Simulation summary

When an O atom (bonded to 1 In, 2 Ga and 1 Zn; 3.89 Å from the defect) at interstitial H (charge +1; as a hydroxyl; nearest metals Ga at 2.4 Å, Zn at 2.5 Å, In at 2.9 Å, Zn at 2.9 Å and Zn at 3.0 Å) in low-density a-InGaZnO<sub>4</sub> model with ρ = 5.24 g·cm⁻³ is calculated with r2SCAN meta-GGA (remark: not checked against measurements; a learned potential made the glass; includes a lasting rearrangement of the glass; without the cell's charged background, about 0.2 eV higher per unit of positive charge; with the core hole its sign may differ), the initial-state O 1s binding energy relative to the average for oxygen in the defect-free film is 1.02 eV and the change in the atom's initial-state O 1s binding energy on introducing the defect is 0.01 eV.
When an O atom (neighbours Ga at 1.92 Å (which has 3 O), Ga at 1.92 Å (4 O), Zn at 1.99 Å (4 O), In at 2.36 Å (6 O); 2.85 Å from the defect) at an O vacancy holding one H (charge -1; as H on metal; the missing O was bonded to 1 In, 1 Ga and 2 Zn; nearest metals Ga at 1.7 Å, Zn at 2.1 Å, In at 2.5 Å, Zn at 2.9 Å and Zn at 3.5 Å) in amorphous InGaZnO_x (In/Ga/Zn molar ratio 4/2/3) is calculated with r2SCAN meta-GGA (remark: not checked against measurements; a learned potential made the glass; it may ionize in a larger cell; metals trap two of the electrons, and in HSE06 such forms are almost never as stable as charge +1; without the cell's charged background, about 0.2 eV higher per unit of positive charge; with the core hole its sign may differ), the initial-state O 1s binding energy relative to the average for oxygen in the defect-free film is 0.53 eV and the change in the atom's initial-state O 1s binding energy on introducing the defect is 0.52 eV.
When an O atom (bonded to 4 Zn; 3.12 Å from the defect) at interstitial H (charge +1; as a hydroxyl; nearest metals Zn at 2.6 Å, In at 2.7 Å, In at 2.7 Å, In at 2.9 Å and Zn at 2.9 Å) in amorphous InGaZnO_x (In/Ga/Zn molar ratio 5/1/6) is calculated with r2SCAN meta-GGA (remark: not checked against measurements; a learned potential made the glass; without the cell's charged background, about 0.2 eV higher per unit of positive charge; with the core hole its sign may differ), the initial-state O 1s binding energy relative to the average for oxygen in the defect-free film is -0.01 eV and the change in the atom's initial-state O 1s binding energy on introducing the defect is -0.24 eV.
When an O atom (bonded to 3 In and 1 Zn; 3.31 Å from the defect) at interstitial H (charge -1; as H on metal; nearest metals Zn at 1.8 Å, Zn at 1.9 Å, In at 2.1 Å, Zn at 2.9 Å and Zn at 3.0 Å) in a-InZnO (In:Zn = 1:3) is calculated with r2SCAN meta-GGA (remark: not checked against measurements; a learned potential made the glass; usually not the lowest form at this charge; without the cell's charged background, about 0.2 eV higher per unit of positive charge; with the core hole its sign may differ), the initial-state O 1s binding energy relative to the average for oxygen in the defect-free film is -0.36 eV and the change in the atom's initial-state O 1s binding energy on introducing the defect is 0.00 eV.
When an O atom (neighbours Ga at 1.88 Å (which has 4 O), In at 2.14 Å (5 O), In at 2.40 Å (6 O)) in amorphous In-Ga-Zn oxide (In:Ga:Zn = 10:1:1) (defect-free, quenched sample 4) is calculated with r2SCAN meta-GGA (remark: not checked against measurements; a learned potential made the glass), the initial-state O 1s binding energy relative to the average for oxygen in the defect-free film is 0.11 eV.
When an O atom (bonded to 2 In and 1 Ga; 2.93 Å from the defect) at an O vacancy holding two H (charge 0; as two H on metals; the missing O was bonded to 1 In and 2 Ga; nearest metals Ga at 1.9 Å, Ga at 2.0 Å, In at 2.2 Å, In at 3.2 Å and Ga at 3.2 Å) in amorphous In-Ga oxide (In:Ga = 1:1) is calculated with r2SCAN meta-GGA (remark: not checked against measurements; a learned potential made the glass; with the core hole its sign may differ), the initial-state O 1s binding energy relative to the average for oxygen in the defect-free film is -0.34 eV and the change in the atom's initial-state O 1s binding energy on introducing the defect is 0.10 eV.
When an O atom (bonded to 2 In, 1 Ga and 1 Zn; 2.81 Å from the defect) at interstitial H (charge -1; as a hydroxyl; nearest metals Zn at 2.3 Å, Zn at 2.4 Å, Ga at 2.7 Å, Zn at 2.7 Å and Ga at 2.7 Å) in amorphous In-Ga-Zn oxide (In:Ga:Zn = 2:2:1) is calculated with r2SCAN meta-GGA (remark: not checked against measurements; a learned potential made the glass; the structure isn't a minimum in HSE06; metals trap two of the electrons, and in HSE06 such forms are almost never as stable as charge +1; without the cell's charged background, about 0.2 eV higher per unit of positive charge; with the core hole its sign may differ), the initial-state O 1s binding energy relative to the average for oxygen in the defect-free film is 0.16 eV and the change in the atom's initial-state O 1s binding energy on introducing the defect is 0.02 eV.
We ran r2SCAN meta-GGA on an O atom (bonded to 2 Ga and 1 Zn; 3.84 Å from the defect) at an O vacancy holding two H (charge 0; as two H on metals; the missing O was bonded to 2 In and 1 Ga; nearest metals In at 1.8 Å, Ga at 1.8 Å, In at 2.3 Å, Ga at 3.1 Å and Ga at 3.2 Å) in amorphous InGaZnO_x (In/Ga/Zn molar ratio 1/3/2) (remark: not checked against measurements; a learned potential made the glass; with the core hole its sign may differ) and found that its initial-state O 1s binding energy relative to the average for oxygen in the defect-free film is 0.16 eV and its change in the atom's initial-state O 1s binding energy on introducing the defect is -0.02 eV.
We ran r2SCAN meta-GGA on an O atom (bonded to 1 In, 1 Ga and 2 Zn; 2.94 Å from the defect) at an O vacancy holding one H (charge +1; as H on metal; the missing O was bonded to 3 In and 1 Zn; nearest metals Zn at 1.9 Å, In at 2.1 Å, In at 2.5 Å, In at 2.6 Å and Zn at 3.5 Å) in amorphous InGaZnO_x (In/Ga/Zn molar ratio 2/1/1) (remark: not checked against measurements; a learned potential made the glass; without the cell's charged background, about 0.2 eV higher per unit of positive charge; with the core hole its sign may differ) and found that its initial-state O 1s binding energy relative to the average for oxygen in the defect-free film is -0.15 eV and its change in the atom's initial-state O 1s binding energy on introducing the defect is 0.11 eV.
We ran r2SCAN meta-GGA on an O atom (bonded to 3 In and 1 Ga; 3.29 Å from the defect) at an O vacancy (charge 0; the missing O was bonded to 2 In and 1 Ga; nearest metals In at 1.8 Å, In at 2.3 Å, Ga at 2.6 Å, Ga at 3.0 Å and Ga at 3.3 Å) in amorphous In-Ga-Zn oxide (In:Ga:Zn = 3:2:1) (remark: not checked against measurements; a learned potential made the glass; it may ionize in a larger cell; with the core hole its sign may differ) and found that its initial-state O 1s binding energy relative to the average for oxygen in the defect-free film is 0.02 eV and its change in the atom's initial-state O 1s binding energy on introducing the defect is -0.29 eV.
When an O atom (bonded to 4 Zn; 2.43 Å from the defect) at an O vacancy (charge +2; the missing O was bonded to 1 In, 1 Ga and 2 Zn; nearest metals Zn at 1.8 Å, In at 2.3 Å, Zn at 2.5 Å, Zn at 3.0 Å and Ga at 3.1 Å) in amorphous In-Ga-Zn oxide (In:Ga:Zn = 1:1:2) is calculated with r2SCAN meta-GGA (remark: not checked against measurements; a learned potential made the glass; includes a lasting rearrangement of the glass; without the cell's charged background, about 0.2 eV higher per unit of positive charge; with the core hole its sign may differ), the initial-state O 1s binding energy relative to the average for oxygen in the defect-free film is -0.04 eV and the change in the atom's initial-state O 1s binding energy on introducing the defect is -0.01 eV.
We ran PBEsol on HSE06 geometries on the model's only O atom bonded to two Hf in the amorphous HfSiO4 in a stack of HfSiO4 on Si(001) (remark: atoms' shifts narrowly missed their lab check; one small model of the interface) and found that its oxygen 1s core-level binding-energy shift (initial state) from the average over the amorphous HfSiO<sub>4</sub> interior is -0.60 eV.